Li2PaTi2S6 (C2/m); DFT-r2SCAN; DOS at E_F with SOC 0.20 per eV per atom
YInSn (No. 63); DFT-r2SCAN; calculated E_g (with SOC) 0.00 eV
Ba2NdSbO6 (No. 225); DFT-r2SCAN; modulus of rigidity 69.8 GPa; modulus of elasticity 179 GPa; Poisson's ratio 0.28; D_calc 6.65 g cm⁻³; incompressibility K 137 GPa; Ranganathan–Ostoja-Starzewski anisotropy index 0.61
MgNiCu4Zn2 (No. 123); DFT-r2SCAN; reflectance at a wavelength of 450 nm 56 %; reflectance at a wavelength of 550 nm 67 %; reflectance at a wavelength of 633 nm 70 %; reflectance at a wavelength of 650 nm 70 %